compound  space group  theory  formation energy from the elements [eV per atom]
Ba₂B₆O₉(OH)₄  P2₁, No. 4  HSE06+D3  -2.42